Simulation summary

gaseous Ta(NtBu)(OH)3, name: (tert-butylimido)trihydroxotantalum; ωB97X-D3(BJ); Hirshfeld charge on the Ta atom 0.80 e; Hirshfeld charge on the tert-butylimido ligand -0.28 e; Hirshfeld charge on each hydroxo ligand -0.17 e